At the r2SCAN level, trigonal CGe<sub>6</sub>Si (P3m1) shows a near-Fermi-level density of states (DOS, window half-width ≈ 0.2 eV) of 0.074 states/eV per atom.
At the HSE06 level, RhCu (P4mm) shows a near-Fermi-level density of states (DOS, window half-width ≈ 0.2 eV) of 0.776 states/eV per atom.
According to r²SCAN+SOC, hexagonal TiCu<sub>2</sub> (P6/mmm) has a near-Fermi-level density of states (DOS, window half-width ≈ 0.2 eV) of 0.662 states/eV per atom.
At the WC level, orthorhombic InTeS (Cmcm) (at a pressure of 1.5 GPa) shows a near-Fermi-level density of states (DOS, window half-width ≈ 0.2 eV) of 0.234 states/eV per atom.
According to r2SCAN, orthorhombic Ti<sub>3</sub>Os (Immm) has a near-Fermi-level density of states (DOS, window half-width ≈ 0.2 eV) of 1.003 states/eV per atom and a mean magnitude of the group velocity on the Fermi surface of 2.736 10⁵ m/s.
At the LDA level, orthorhombic Ti<sub>3</sub>GaC (Cmcm) (uniaxial [001] strain of -1.6%) shows a near-Fermi-level density of states (DOS, window half-width ≈ 0.2 eV) of 0.712 states/eV per atom.
According to BEEF-vdW, hexagonal BaSi<sub>2</sub> (P6/mmm) (uniaxial [11-20] strain of +0.5%) has a near-Fermi-level density of states (DOS, window half-width ≈ 0.2 eV) of 0.623 states/eV per atom, a mean magnitude of the group velocity on the Fermi surface of 5.468 10⁵ m/s, a strain energy per atom of -0.192 meV/atom and a stress along the uniaxial loading direction (positive for tension) of -0.174 GPa.
At the PBEsol level, hexagonal TaNiAs (P-62m) shows a near-Fermi-level density of states (DOS, window half-width ≈ 0.2 eV) of 0.538 states/eV per atom, an arithmetic mean of the Voigt and Reuss shear moduli of 71.23 GPa, a VRH Young's modulus of 192.3 GPa, an elastic stiffness constant C<sub>11</sub> of 313.2 GPa, an elastic stiffness constant C<sub>12</sub> of 141.3 GPa and an elastic stiffness constant C<sub>13</sub> of 189.7 GPa.
At the r2SCAN level, W3Mo5 (Im-3m) shows a near-Fermi-level density of states (DOS, window half-width ≈ 0.2 eV) of 0.501 states/eV per atom, an arithmetic mean of the Voigt and Reuss shear moduli of 144.3 GPa, a VRH Young's modulus of 371.8 GPa, an elastic stiffness constant C<sub>11</sub> of 523.1 GPa, an elastic stiffness constant C<sub>12</sub> of 176.8 GPa and an elastic stiffness constant C<sub>44</sub> of 127.8 GPa.
According to r²SCAN+D3(BJ), HfTaNbC3 (Imm2) has a near-Fermi-level density of states (DOS, window half-width ≈ 0.2 eV) of 0.279 states/eV per atom.
According to r2SCAN, orthorhombic TaTiN<sub>2</sub> (Cmc2<sub>1</sub>) has a near-Fermi-level density of states (DOS, window half-width ≈ 0.2 eV) of 0.609 states/eV per atom.
At the LDA level, trigonal Ru<sub>2</sub>CuAl<sub>3</sub> (P3m1) shows a near-Fermi-level density of states (DOS, window half-width ≈ 0.2 eV) of 0.561 states/eV per atom.